{"compound": "HfInS2", "space_group": "R-3m, no. 166", "method": "LDA", "average DOS within approximately ±0.2 eV of the Fermi level [states/eV per atom]": 0.424, "Fermi velocity averaged over the Fermi surface [10⁵ m/s]": 5.966}
{"compound": "CrHfF6", "space_group": "R-3", "method": "TM", "average DOS within approximately ±0.2 eV of the Fermi level [states/eV per atom]": 0.542, "spin polarisation in the vicinity of the Fermi level [%]": 100, "maximum site-projected spin moment [μB]": 3.702}
{"compound": "oP10-FeB4", "system": "under biaxial strain of +1.5% in the (001) plane", "method": "r2SCAN", "average DOS within approximately ±0.2 eV of the Fermi level [states/eV per atom]": 0.370, "total energy per atom referenced to zero strain [meV per atom]": 6.676, "avg. in-plane stress (+ = tension) [GPa]": 9.866}
{"compound": "UAgAl", "space_group": "P6_3/mmc, no. 194", "method": "WC", "average DOS within approximately ±0.2 eV of the Fermi level [states/eV per atom]": 1.383, "spin polarisation in the vicinity of the Fermi level [%]": 44.48, "maximum site-projected spin moment [μB]": 2.183}
{"compound": "InTe2", "space_group": "Cmcm", "method": "MS-B86bl", "remark": "doubtful", "average DOS within approximately ±0.2 eV of the Fermi level [states/eV per atom]": 0.423}
{"compound": "LaAu2Zn2", "space_group": "I4/mmm, no. 139", "method": "AM05", "average DOS within approximately ±0.2 eV of the Fermi level [states/eV per atom]": 0.522}
{"compound": "ScMn2Al4", "space_group": "I4/mmm, no. 139", "method": "r2SCAN", "average DOS within approximately ±0.2 eV of the Fermi level [states/eV per atom]": 0.472, "spin polarisation in the vicinity of the Fermi level [%]": -29.31, "GH [GPa]": 74.53, "modulus of elasticity (Hill average) [GPa]": 175.5, "single-crystal elastic constant C11 [GPa]": 178.4, "single-crystal elastic constant C12 [GPa]": 70.20}
{"compound": "Al4W2Mo3", "space_group": "P-3m1, no. 164", "method": "r2SCAN", "average DOS within approximately ±0.2 eV of the Fermi level [states/eV per atom]": 0.838}
{"compound": "Cu6AlGe", "space_group": "P4/mmm", "system": "on the lattice of Cu6InGe", "method": "HSE06", "average DOS within approximately ±0.2 eV of the Fermi level [states/eV per atom]": 0.210}
{"compound": "LaFeIrGa2", "space_group": "I-4m2, no. 119", "system": "using the LaFeIrSi2 cell parameters", "method": "r2SCAN", "average DOS within approximately ±0.2 eV of the Fermi level [states/eV per atom]": 0.650, "spin polarisation in the vicinity of the Fermi level [%]": -6.08, "maximum site-projected spin moment [μB]": 2.631}
{"compound": "Rh2CoPb", "space_group": "I4/mmm, no. 139", "method": "HSE06", "average DOS within approximately ±0.2 eV of the Fermi level [states/eV per atom]": 0.297, "spin polarisation in the vicinity of the Fermi level [%]": -0.25, "maximum site-projected spin moment [μB]": 2.345}
{"compound": "MnCu3Zn4", "space_group": "P4/mmm, no. 123", "method": "PBEsol", "average DOS within approximately ±0.2 eV of the Fermi level [states/eV per atom]": 0.348, "spin polarisation in the vicinity of the Fermi level [%]": -19.46, "maximum site-projected spin moment [μB]": 2.679, "E_MCA (positive: easy axis, negative: easy plane) [meV per atom]": 0.048, "MCA energy density (+ easy axis, − easy plane) [MJ/m³]": 0.625, "orbital moment m_orb of the most strongly magnetic element [μB]": 0.013}
{"compound": "rhombohedral Bi", "space_group": "R-3m", "system": "+2% biaxial strain in the (10-10) plane, other dimensions held", "method": "TASK", "average DOS within approximately ±0.2 eV of the Fermi level [states/eV per atom]": 0.041}
{"compound": "NbS2", "space_group": "R-3m, no. 166", "system": "+4.5% [1-100] uniaxial strain, lateral dimensions fixed", "method": "HSE06+D3(BJ)", "average DOS within approximately ±0.2 eV of the Fermi level [states/eV per atom]": 0.474, "Fermi velocity averaged over the Fermi surface [10⁵ m/s]": 5.686, "total energy per atom referenced to zero strain [meV per atom]": 18.75, "longitudinal stress in uniaxial tension (+) or compression (−) [GPa]": 6.870}
{"compound": "HfPt2Se4Te2", "space_group": "Cm, no. 8", "system": "+2% biaxial strain in (001), no Poisson relaxation", "method": "LDA", "average DOS within approximately ±0.2 eV of the Fermi level [states/eV per atom]": 0.181}
{"compound": "CaYPd4Si2P2", "space_group": "P4mm", "system": "+2% uniaxial strain along [110]", "method": "r2SCAN", "average DOS within approximately ±0.2 eV of the Fermi level [states/eV per atom]": 0.387, "total energy per atom referenced to zero strain [meV per atom]": 1.952, "longitudinal stress in uniaxial tension (+) or compression (−) [GPa]": 1.863}
{"compound": "Sr2ZrTaO6", "space_group": "Fm-3m", "system": "-1.5% uniaxial strain along [110]", "method": "r2SCAN+SOC", "average DOS within approximately ±0.2 eV of the Fermi level [states/eV per atom]": 0.196}
{"compound": "Ba2IrPtSe6", "space_group": "Fm-3m, no. 225", "system": "at 2 GPa", "method": "MS0", "average DOS within approximately ±0.2 eV of the Fermi level [states/eV per atom]": 1.097}
{"compound": "MoRuCo", "space_group": "P6_3/mmc, no. 194", "system": "using the TaRuCo cell parameters", "method": "LAK", "remark": "doubtful: the average over energy may be far from the value at the Fermi level itself, and can even change the other way", "average DOS within approximately ±0.2 eV of the Fermi level [states/eV per atom]": 0.680}
{"compound": "La3BiSe2", "space_group": "P-3m1, no. 164", "system": "at 1 GPa", "method": "PBEsol", "average DOS within approximately ±0.2 eV of the Fermi level [states/eV per atom]": 0.474}
{"compound": "Ca4PdCuZn2", "space_group": "P-6m2, no. 187", "method": "rVV10", "average DOS within approximately ±0.2 eV of the Fermi level [states/eV per atom]": 0.696, "GH [GPa]": 11.70, "modulus of elasticity (Hill average) [GPa]": 31.05, "single-crystal elastic constant C11 [GPa]": 58.76, "single-crystal elastic constant C12 [GPa]": 37.05, "single-crystal elastic constant C13 [GPa]": 17.92}
{"compound": "Ta3C", "space_group": "Cmcm, no. 63", "method": "r2SCAN+rVV10", "average DOS within approximately ±0.2 eV of the Fermi level [states/eV per atom]": 0.425}
{"compound": "SnNS3", "space_group": "R-3, no. 148", "method": "HSE06", "average DOS within approximately ±0.2 eV of the Fermi level [states/eV per atom]": 0.163}
{"compound": "NiAg4Cu3", "space_group": "C2/m", "method": "PBEsol", "average DOS within approximately ±0.2 eV of the Fermi level [states/eV per atom]": 0.333}